DFT results

At the DFT (PBEsol) level, Li2Cs2BrCl3 in P-4m2, no. 115 (remark: doubtful: the cell and its end members may not have kept one structure) shows a formation energy referenced to the P4/nmm phases of CsLiBr2 and CsLiCl2 of 9.119 meV atom⁻¹.